Crystal	Symmetry	Method	Result
Au5Sr2Zn5	Pmmm	r²SCAN	interband contribution to ε2 at 0.5 eV 97; interband contribution to ε2 at 0.75 eV 44; interband contribution to ε2 at 1 eV 27; interband contribution to ε2 at 1.25 eV 15; interband contribution to ε2 at 1.5 eV 13; interband contribution to ε2 at 2 eV 9.6
As2BaOSc2	P4/mmm	r²SCAN	interband contribution to ε2 at 3 eV 10; interband contribution to ε2 at 5 eV 7.7
Ag3Mg4Zn	R-3m	r²SCAN	interband contribution to ε2 at 3 eV 3.4; interband contribution to ε2 at 5 eV 2.0
NiSn2Sr	Pnma	r²SCAN	interband contribution to ε2 at 3 eV 9.7; interband contribution to ε2 at 5 eV 7.0
Ni2SbSn	P-6m2	r²SCAN	interband contribution to ε2 at 3 eV 16; interband contribution to ε2 at 5 eV 8.2
Sc2MgCrC	P4/mmm	r²SCAN	interband contribution to ε2 at 3 eV 11; interband contribution to ε2 at 5 eV 6.9
Al3PdRu2	Cmmm	r²SCAN	interband contribution to ε2 at 0.5 eV 23; interband contribution to ε2 at 0.75 eV 19; interband contribution to ε2 at 1 eV 18; interband contribution to ε2 at 1.25 eV 15; interband contribution to ε2 at 1.5 eV 14; interband contribution to ε2 at 2 eV 18
La3Pt2Sn4	C2/m	r²SCAN	interband contribution to ε2 at 0.5 eV 42; interband contribution to ε2 at 0.75 eV 35; interband contribution to ε2 at 1 eV 29; interband contribution to ε2 at 1.25 eV 21; interband contribution to ε2 at 1.5 eV 20; interband contribution to ε2 at 2 eV 19
Au3Ga4PdY2	P-4m2	r²SCAN	interband contribution to ε2 at 0.5 eV 69; interband contribution to ε2 at 0.75 eV 38; interband contribution to ε2 at 1 eV 26; interband contribution to ε2 at 1.25 eV 20; interband contribution to ε2 at 1.5 eV 19; interband contribution to ε2 at 2 eV 14
CoGaIrMn	F-43m	r²SCAN	interband contribution to ε2 at 3 eV 19; interband contribution to ε2 at 5 eV 9.3
CuFeNi2	I4/mmm	r²SCAN	interband contribution to ε2 at 0.5 eV 42; interband contribution to ε2 at 0.75 eV 36; interband contribution to ε2 at 1 eV 24; interband contribution to ε2 at 1.25 eV 22; interband contribution to ε2 at 1.5 eV 24; interband contribution to ε2 at 2 eV 32
S2SeTe3Y6	C2/m	r2SCAN+rVV10	interband contribution to ε2 at 0.5 eV 40; interband contribution to ε2 at 0.75 eV 32; interband contribution to ε2 at 1 eV 23; interband contribution to ε2 at 1.25 eV 11; interband contribution to ε2 at 1.5 eV 9.4; interband contribution to ε2 at 2 eV 13